{"compound": "Mg2Mn3O8", "space_group": "R3m, No. 160", "method": "r2SCAN+U", "minimum manganese–oxygen bond distance d_min [Å]": 1.86, "minimum magnesium–oxygen bond distance d_min [Å]": 1.94}
{"compound": "C10H12Nd2O14", "space_group": "P-1", "method": "r2SCAN+rVV10", "minimum hydrogen–oxygen bond distance d_min [Å]": 0.98, "minimum hydrogen–carbon bond distance d_min [Å]": 1.09, "minimum carbon–oxygen bond distance d_min [Å]": 1.25, "minimum neodymium–oxygen bond distance d_min [Å]": 2.40}
{"compound": "SrMgIn2Al", "space_group": "I-4m2", "method": "r²SCAN", "In–In nearest-neighbor distance [Å]": 2.84, "minimum indium–aluminum bond distance d_min [Å]": 2.85, "minimum magnesium–indium bond distance d_min [Å]": 2.85, "minimum strontium–indium bond distance d_min [Å]": 3.55}
{"compound": "Y2FeZn", "space_group": "P4/mmm, No. 123", "method": "r²SCAN", "minimum yttrium–iron bond distance d_min [Å]": 3.02, "minimum yttrium–zinc bond distance d_min [Å]": 3.09}
{"compound": "Rh5Ir3", "space_group": "P4/mmm, No. 123", "method": "r²SCAN", "minimum rhodium–iridium bond distance d_min [Å]": 2.68, "Rh–Rh nearest-neighbor distance [Å]": 2.70}
{"compound": "La2RuN3", "space_group": "Immm", "method": "r²SCAN", "minimum ruthenium–nitrogen bond distance d_min [Å]": 1.94, "minimum lanthanum–nitrogen bond distance d_min [Å]": 2.49}
{"compound": "LaCoGa4", "space_group": "Cmcm, No. 63", "method": "r²SCAN", "minimum cobalt–gallium bond distance d_min [Å]": 2.31, "Ga–Ga nearest-neighbor distance [Å]": 2.55, "minimum lanthanum–gallium bond distance d_min [Å]": 3.12}
{"compound": "Er5Tl3", "space_group": "P6_3/mcm, No. 193", "method": "r²SCAN", "minimum erbium–thallium bond distance d_min [Å]": 3.10}
{"compound": "Zr2GaAl3", "space_group": "R-3m, No. 166", "method": "r²SCAN", "minimum gallium–aluminum bond distance d_min [Å]": 2.63, "minimum zirconium–aluminum bond distance d_min [Å]": 3.09}
{"compound": "Sn2Te3", "space_group": "P-1, No. 2", "method": "r2SCAN+rVV10", "Te–Te nearest-neighbor distance [Å]": 2.78, "minimum tin–tellurium bond distance d_min [Å]": 2.91}
{"compound": "CuTe2 (copper ditelluride)", "space_group": "P-3m1, No. 164", "method": "r2SCAN+rVV10", "minimum copper–tellurium bond distance d_min [Å]": 2.69}
{"compound": "Fe3RhIr6", "space_group": "P2_1/m, No. 11", "method": "r²SCAN", "minimum iron–iridium bond distance d_min [Å]": 2.60, "Ir–Ir nearest-neighbor distance [Å]": 2.67, "Rh–Rh nearest-neighbor distance [Å]": 2.68}
{"compound": "HfTi2AgN", "space_group": "P4/mmm", "method": "r²SCAN", "minimum titanium–nitrogen bond distance d_min [Å]": 2.07, "minimum hafnium–nitrogen bond distance d_min [Å]": 2.21, "minimum hafnium–silver bond distance d_min [Å]": 2.93}
{"compound": "Hf4Ta2Al3C3", "space_group": "C2/c, No. 15", "method": "r²SCAN", "minimum tantalum–carbon bond distance d_min [Å]": 2.17, "minimum hafnium–carbon bond distance d_min [Å]": 2.26, "minimum tantalum–aluminum bond distance d_min [Å]": 2.89}
{"compound": "Rb3AcBi2O6", "space_group": "P-3m1, No. 164", "method": "r²SCAN", "minimum bismuth–oxygen bond distance d_min [Å]": 2.05, "minimum actinium–oxygen bond distance d_min [Å]": 2.48, "minimum rubidium–oxygen bond distance d_min [Å]": 3.02}
{"compound": "RbDy(CO3)2", "space_group": "C2/c", "method": "r²SCAN", "minimum carbon–oxygen bond distance d_min [Å]": 1.26, "minimum dysprosium–oxygen bond distance d_min [Å]": 2.29, "minimum rubidium–oxygen bond distance d_min [Å]": 2.85}
{"compound": "Sc5AuGa2", "space_group": "I4/mcm", "method": "r²SCAN", "Ga–Ga nearest-neighbor distance [Å]": 2.50, "minimum scandium–gallium bond distance d_min [Å]": 2.78, "minimum scandium–gold bond distance d_min [Å]": 2.96}
{"compound": "LiBaP", "space_group": "P-6m2, No. 187", "method": "r2SCAN+rVV10", "minimum lithium–phosphorus bond distance d_min [Å]": 2.54, "minimum barium–phosphorus bond distance d_min [Å]": 3.39}
{"compound": "BaRuAgP", "space_group": "P4/nmm, No. 129", "method": "r²SCAN", "minimum ruthenium–phosphorus bond distance d_min [Å]": 2.32, "Ag–Ag nearest-neighbor distance [Å]": 2.85, "minimum barium–phosphorus bond distance d_min [Å]": 3.34}
{"compound": "AcCm3N4", "space_group": "Amm2, No. 38", "method": "r²SCAN", "Cm–N nearest-neighbor distance [Å]": 2.32, "minimum actinium–nitrogen bond distance d_min [Å]": 2.61}
{"compound": "Na2ZnSn3", "space_group": "Cm", "method": "r²SCAN", "minimum zinc–tin bond distance d_min [Å]": 2.70, "minimum sodium–tin bond distance d_min [Å]": 3.31}
{"compound": "Y2IrSi3", "space_group": "P6_3/mmc, No. 194", "method": "r²SCAN", "minimum iridium–silicon bond distance d_min [Å]": 2.35, "minimum yttrium–iridium bond distance d_min [Å]": 3.04, "minimum yttrium–silicon bond distance d_min [Å]": 3.05}
{"compound": "LaAu5Ga3", "space_group": "Cmcm, No. 63", "method": "r²SCAN", "minimum gold–gallium bond distance d_min [Å]": 2.49, "minimum lanthanum–gold bond distance d_min [Å]": 3.32}
{"compound": "Rb2BaMnI6", "space_group": "R-3, No. 148", "method": "r2SCAN+U+rVV10", "minimum manganese–iodine bond distance d_min [Å]": 2.92, "minimum barium–iodine bond distance d_min [Å]": 3.39, "minimum rubidium–iodine bond distance d_min [Å]": 3.63}